| Formula | Symmetry | Method | Shear modulus of elasticity [GPa] | Young's modulus [GPa] |
|---|---|---|---|---|
| Zn2SbN3 | C2/m | r2SCAN+rVV10 | 74 | 195 |
| Hf3Te4 | P63/m | r2SCAN+rVV10 | 33 | 83 |
| monoclinic Ti3Pt2C2 | P2/m, No. 10 | r²SCAN | 105 | 271 |
| orthorhombic PdS2O7 | Cmcm, No. 63 | r2SCAN+rVV10 | 15 | 35 |
| triclinic K2SnS3 | P-1, No. 2 | r2SCAN+rVV10 | 9 | 24 |
| NaAlB4 | P6/mmm | r²SCAN | 97 | 235 |
| HfZr3Sn4O12 | Pc | r²SCAN | 29 | 70 |
| cubic Ru2TiSi | Fm-3m, No. 225 | r²SCAN | 149 | 377 |
| rhombohedral Al2WN4 | R-3, No. 148 | r2SCAN+rVV10 | 62 | 166 |
| NaOH·H2O | Pbca | r²SCAN | 8 | 21 |
| trigonal Sr4Ru2O9 | P321, No. 150 | r²SCAN | 48 | 123 |
| Na3Al2(PO4)3 | Ia-3d | r²SCAN | 90 | 223 |
| cubic Fe3Pt | Pm-3n, No. 223 | r²SCAN | 90 | 234 |
| hexagonal IrAl3 | P63/mmc, No. 194 | r²SCAN | 63 | 169 |
| triclinic Zn2InGaSb2Te2 | P1, No. 1 | r2SCAN+rVV10 | 25 | 64 |
| HgSn(BO3)2 | R-3 | r2SCAN+rVV10 | 43 | 118 |